Computed values

## Ti2TaVC4 in P63/mmc, hexagonal
PBEsol results
density: 7.92 g/cm³
energy above competing phases: 29 meV/atom
states at Fermi level: 0.10 per eV per atom